| crystal | system | functional | remark | result |
|---|---|---|---|---|
| amorphous InGaZnO_x (In/Ga/Zn molar ratio 1/3/6) | Zn atom (bonded to 4 O at 1.90 to 2.04 Å), defect-free, melt-quenched sample 5 | LAK on r2SCAN geometries | such values missed their lab check; a learned potential made the glass | ⁶⁷Zn quadrupolar coupling constant C_Q -19.3 MHz |
| amorphous InGaZnO_x (In/Ga/Zn molar ratio 1/1/4) | Zn atom (bonded to 3 O and 1 H; to 4 O without the defect; 1.67 Å from the defect) at an O vacancy with one H 3.4 Å away (charge -1; as H on metal; the missing O was bonded to 1 Ga and 2 Zn; the metals nearest to the vacant site are Zn at 1.6 Å, Zn at 1.7 Å, Zn at 2.1 Å, Zn at 2.2 Å and Zn at 3.3 Å) | DFT (r2SCAN) | such values missed their lab check; a learned potential made the glass; it may ionize in a larger cell; metals trap two of the electrons, and in HSE06 such forms are almost never as stable as charge +1; includes a lasting rearrangement of the glass | ⁶⁷Zn quadrupolar coupling constant C_Q 42.0 MHz; asymmetry parameter of the nuclear quadrupole interaction 0.28 |
| amorphous GaZnO_x (Ga/Zn = 1/2) | Zn atom (bonded to 4 O; 3.84 Å from the defect) at interstitial H (charge -1; as H on metal; nearest metals Zn at 1.7 Å, Zn at 1.7 Å, Zn at 2.6 Å, Ga at 2.7 Å and Zn at 2.7 Å) | DFT (r2SCAN) | such values missed their lab check; a learned potential made the glass; usually not the lowest form at this charge | ⁶⁷Zn quadrupolar coupling constant C_Q 29.2 MHz; asymmetry parameter of the nuclear quadrupole interaction 0.19 |
| amorphous GaZnO_x (Ga/Zn = 1/5) | Zn atom (bonded to 4 O; 3.46 Å from the defect) at an O vacancy (charge +2; the missing O was bonded to 1 Ga and 3 Zn; nearest metals Zn at 2.3 Å, Zn at 2.4 Å, Zn at 2.5 Å, Ga at 3.1 Å and Zn at 3.4 Å) | LAK on r2SCAN geometries | such values missed their lab check; a learned potential made the glass; includes a lasting rearrangement of the glass | ⁶⁷Zn quadrupolar coupling constant C_Q 33.6 MHz |
| amorphous InZnO_x (In/Zn = 1/2) | Zn atom (bonded to 5 O; to 4 O without the defect; 3.41 Å from the defect) at an O vacancy holding one H (charge +1; as H on metal; the missing O was bonded to 2 In and 2 Zn; nearest metals Zn at 1.9 Å, In at 2.1 Å, In at 2.2 Å, Zn at 2.7 Å and Zn at 3.4 Å) | HSE06 on r2SCAN geometries | such values missed their lab check; a learned potential made the glass; includes a lasting rearrangement of the glass | ⁶⁷Zn quadrupolar coupling constant C_Q 31.7 MHz |
| InGaZnO4 (amorphous, quench rate = 3 K/ps) | Zn atom (with a share of the trapped electrons; neighbours O at 2.00, 2.05 and 2.08 Å; nearest metal Ga at 2.42 Å; 2.46 Å from the defect) at interstitial H (charge -1; as a hydroxyl; nearest metals Zn at 2.5 Å, In at 2.6 Å, In at 2.7 Å, In at 2.7 Å and In at 2.7 Å) | LAK on r2SCAN geometries | such values missed their lab check; a learned potential made the glass; metals trap two of the electrons, and in HSE06 such forms are almost never as stable as charge +1; includes a lasting rearrangement of the glass | ⁶⁷Zn quadrupolar coupling constant C_Q 20.5 MHz; asymmetry parameter of the nuclear quadrupole interaction 0.60 |
| amorphous GaZnO_x (Ga/Zn = 5/1) | Zn atom (bonded to 4 O; 3.67 Å from the defect) at interstitial H (charge -1; as a hydroxyl; nearest metals Ga at 2.4 Å, Ga at 2.6 Å, Zn at 2.7 Å, Ga at 3.0 Å and Ga at 3.2 Å) | LAK on r2SCAN geometries | such values missed their lab check; a learned potential made the glass; metals trap two of the electrons; includes a lasting rearrangement of the glass | ⁶⁷Zn quadrupolar coupling constant C_Q 12.4 MHz |
| amorphous InZnO_x (In/Zn = 1/3) | Zn atom (bonded to 5 O; 3.39 Å from the defect) at an O vacancy holding one H (charge -1; as H on metal; the missing O was bonded to 1 In and 3 Zn; nearest metals Zn at 1.9 Å, Zn at 2.0 Å, Zn at 2.1 Å, In at 2.2 Å and Zn at 3.1 Å) | DFT (r2SCAN) | such values missed their lab check; a learned potential made the glass; it may ionize in a larger cell; metals trap two of the electrons, and in HSE06 such forms are almost never as stable as charge +1 | ⁶⁷Zn quadrupolar coupling constant C_Q 19.9 MHz; asymmetry parameter of the nuclear quadrupole interaction 0.77 |